{"formula": "clean Co(0001) surface", "case": "inhibitor layer of butanal (bound by butanal → C4H7O* + ½ H2), A = 1.47 nm², θ = 0.7 molecules nm⁻²", "xc": "r2SCAN+rVV10", "fraction of the surface shadowed by the molecules' van der Waals spheres": 0.19, "diameter of the largest pinhole in the layer [Å]": 8.9, "average layer height above the surface, taken at the molecules' uppermost atoms [Å]": 5.3}
{"formula": "clean Ru(0001) surface", "case": "inhibitor layer of (3-aminopropyl)triethoxysilane (bound by APTES → SiC9H22NO3* + ½ H2), A = 1.57 nm², θ = 0.6 molecules nm⁻²", "xc": "r2SCAN+rVV10", "fraction of the surface shadowed by the molecules' van der Waals spheres": 0.41, "diameter of the largest pinhole in the layer [Å]": 7.0, "average layer height above the surface, taken at the molecules' uppermost atoms [Å]": 7.2}
{"formula": "clean W(110) surface", "case": "inhibitor layer of trimethoxy(propyl)silane (bound by Si(nPr)(OMe)3 → SiC5H13O2* + CH2O* + ½ H2), A = 1.48 nm², θ = 0.7 molecules nm⁻²", "xc": "r2SCAN+rVV10", "fraction of the surface shadowed by the molecules' van der Waals spheres": 0.41, "diameter of the largest pinhole in the layer [Å]": 6.6, "average layer height above the surface, taken at the molecules' uppermost atoms [Å]": 4.9}
{"formula": "amorphous HfO2 with 6.7 OH per 100 Å² of surface", "case": "inhibitor layer of aniline (bound by aniline + OH* → C6H6N* + H2O), A = 1.19 nm², θ = 0.8 molecules nm⁻²", "xc": "r2SCAN+rVV10", "remark": "one patch of a glass that a learned potential made", "fraction of the surface shadowed by the molecules' van der Waals spheres": 0.27, "diameter of the largest pinhole in the layer [Å]": 7.9, "average layer height above the surface, taken at the molecules' uppermost atoms [Å]": 3.0}